First-principles data

compound & symmetry & theory & remark & ΔEf [eV per atom] \\
\hline
InCuHfSe3 & No. 63 & optB86b-vdW & doubtful: it includes the strain energy of another functional's geometry & -0.8 \\
ordered SnS0.5Se0.5 & No. 166 & AM05 & - & -0.5 \\
VNiSi & P63/mmc & LDA & - & -0.6 \\
Ta4AuC2As & P-6m2 & HSE06 & - & -0.6 \\
Co4Ni & No. 71 & PET-OMat-S (machine-learned potential) & - & 0.0 \\
PdAg3N & No. 221 & HSE06 & - & 0.5 \\
Sc4Ti2MgZnN2 & No. 139 & TM & - & -0.9 \\
La2Zn2AsP & C2/m & r2SCAN & - & -1.0 \\
Sr4BaS5 & I4/mmm & PET-OMAD-S (machine-learned potential) & - & -2.2 \\
In2Ga2PSb3 & R3m & HSE06 & - & -0.2 \\
ordered InP0.5Sb0.5 & No. 122 & PBEsol+D3(BJ) & doubtful: it includes the strain energy of another functional's geometry & -0.1 \\
BeCdSi2P4 & I-4 & PET-OMat-S (machine-learned potential) & - & -0.3 \\